Computed values

rhombohedral LaY2B6 (R-3m); r2SCAN; ΔHf: -0.5 eV/atom
monoclinic La6Zn4O13 (Cm); r²SCANh; ΔHf: -2.9 eV/atom